First-principles data

a 2-atom Sb cluster on bare rutile TiO2(110), lowest form found, unreacted with the surface
functional: HSE06+D3(BJ)//r2SCAN+rVV10
remark: the same calculation in r2SCAN+rVV10 missed its lab check; the program warned about an electronic state; depends on the slab's thickness
binding energy per atom against isolated adatoms (positive if bound): 1.34 eV
energy to detach one atom as an isolated adatom: 2.69 eV

Nb_6 cluster on TiN(111) with O at 100% of the next-layer N sites, most stable configuration found, no reaction with the surface
functional: r2SCAN+rVV10
remark: this method missed its lab check; a larger cell may hold a lower, longer shape; an idealized termination
binding energy per atom against isolated adatoms (positive if bound): 0.05 eV
energy to detach one atom as an isolated adatom: 0.74 eV
energy per atom relative to the bulk metal: 1.76 eV
binding energy per atom against free atoms (positive if bound): 5.00 eV